Computed values

When the 193Ir Mössbauer parameters of La₆RuIr₂Cl₃ (space group C2/m) is calculated with r²SCAN+rVV10, the isomer shift against Ir metal (Ir) is 3.80 mm/s. When the 193Ir Mössbauer parameters of Hf₂IrSi₂ (space group Immm) is calculated with r2SCAN, the isomer shift against Ir metal (Ir) is 0.32 mm/s. When the 193Ir Mössbauer parameters of Lu₅Ir₃ (space group P6₃/mcm) is calculated with r2SCAN, the isomer shift against Ir metal (Ir) is 2.32 mm/s. We ran r2SCAN on the 193Ir Mössbauer parameters of BaMg₂IrAl (space group P4/mmm) and found that its isomer shift against Ir metal (Ir) is 0.69 mm/s.